First-principles data

MACE-MPA-0+D3(BJ) (machine-learned potential) predicts that orthorhombic CsAu2As (No. 63) has a volume per atom of 33 Å3/atom. LAK predicts that tetragonal AuCuSn (No. 129) has a calculated E_gap of 0.0 eV.